Computed values

With r2SCAN, we obtain for tetragonal PdCo₂Hf₃ (space group P4/mmm, #123) a Drude plasma frequency of 3.83 eV, an rms Fermi velocity ⟨v_F²⟩^(1/2) of 3.92 ×10⁵ m/s, a resistivity–mean free path product (ρλ) of 14.4 ×10⁻¹⁶ Ω m², a lowest free-carrier plasma energy of 2.00 eV, a largest principal plasma frequency of 4.47 eV and a resistivity–mean free path product along the best axis of 10.9 ×10⁻¹⁶ Ω m².
With r2SCAN+U, we obtain for monoclinic V₂Ac₃LiO₉ (space group C2, #5) an oxygen 2p occupation number per atom of 4.8 and an occupied O 2p band center relative to the valence band maximum of -3.64 eV.
Calculations on orthorhombic Nb₂TiSb (space group Ama2, #40) with r2SCAN yield a Drude plasma frequency of 3.05 eV, an rms Fermi velocity ⟨v_F²⟩^(1/2) of 2.32 ×10⁵ m/s, a resistivity–mean free path product (ρλ) of 13.5 ×10⁻¹⁶ Ω m², a lowest free-carrier plasma energy of 2.97 eV, a largest principal plasma frequency of 3.10 eV and a resistivity–mean free path product along the best axis of 13.2 ×10⁻¹⁶ Ω m².
With r2SCAN, we obtain for hexagonal AlZnDy (space group P6₃/mmc, #194) a bulk elastic modulus of 77 GPa.
Calculations on rhombohedral Fr₂GeTe₃O₁₂ (space group R3̄m, #166) with r2SCAN yield a germanium 4s occupation number per atom of 0.6, an occupied Ge 4s band center relative to the valence band maximum of -8.08 eV, a germanium 4p occupation number per atom of 1.0, an occupied Ge 4p band center relative to the valence band maximum of -5.03 eV, a tellurium 5s occupation number per atom of 0.7 and an occupied Te 5s band center relative to the valence band maximum of -10.08 eV.
Calculations on tetragonal Al₃Fe₄ (space group I4/mmm, #139) with r2SCAN yield a maximum spin moment within an atomic sphere of 2.69 Bohr magnetons.
Calculations on tetragonal chromium nitride (space group I4/m, #87) with r2SCAN yield a calculated band gap of 0.00 eV.
With r2SCAN, we obtain for orthorhombic Rh₈Sr₃B₆ (space group Fmmm, #69) a N_4d(EF) of Sr in states/(eV·Sr atom) of 0.13, a N_4d(EF) of Rh in states/(eV·Rh atom) of 0.28 and a N_2p(EF) of B in states/(eV·B atom) of 0.25.